First-principles data

MACE-MPA-0 (machine-learned potential) run on ErSi2 (P6/mmm) (remark: not the ground state) finished: V/N = 18.8 Å3/atom
DFT (PBEsol) run on Cs₄TlBr₅ (No. 79), +1% biaxial strain in the (001) plane finished: V/N = 45.1 Å3/atom
DFT (r2SCAN) run on InGaSSe₂ (No. 9), -0.5% biaxial strain in the (010) plane finished: min. optical phonon freq. at Γ (imag. as negative) = 50.34 1/cm, mean high-frequency relative permittivity = 6.340, mean long-wavelength refractive index = 2.518
DFT (PBEsol) run on TlGeSbCl₆ (No. 149), on the lattice of TlGeSbBr6 finished: min. optical phonon freq. at Γ (imag. as negative) = -112.4 1/cm, mean high-frequency relative permittivity = 3.822, mean long-wavelength refractive index = 1.955
DFT (LDA) run on Ba₄As₂BrI (No. 166) finished: electron band mass = 0.39 m₀
DFT (PBEsol) run on Ti4Mo3Rh (Pmmm) finished: V/N = 15.0 Å3/atom
DFT (r2SCAN) run on WCu (No. 194) finished: ΔEf = 1.21 eV per atom
N12-SX run on Ba₂SnSbO₆ (No. 225) finished: theoretical VBM–CBM gap = 0.00 eV
PET-OMat-S (machine-learned potential) run on TiNiCuZn (No. 216) finished: bulk modulus B0 = 141 GPa
DFT (PBEsol) run on AgSbS (No. 12), at 1.5 GPa finished: min. optical phonon freq. at Γ (imag. as negative) = 32.23 1/cm
rev-vdW-DF2 run on TiNbRu₃Ga (No. 38), +3% uniaxial strain along [001], other dimensions held finished: near-Fermi-level density of states (DOS, window half-width ≈ 0.2 eV) = 0.208 states/eV per atom
MACE-MPA-0 (machine-learned potential) run on CrIr₃ (No. 221), +2% uniaxial strain along [111] finished: E_strain = 10.30 meV atom⁻¹, uniaxial stress (tension positive) = 11.52 GPa